[r2SCAN+rVV10] LaIn₂Sb₂ [Cmcm]: interband ε2 (0.5 eV) = 71, interband ε2 (0.75 eV) = 41, interband ε2 (1 eV) = 34, interband ε2 (1.25 eV) = 26, interband ε2 (1.5 eV) = 25, interband ε2 (2 eV) = 25
[r²SCAN] BaPdZn₂Ga [Imm2]: energy of formation = -0.4 eV per atom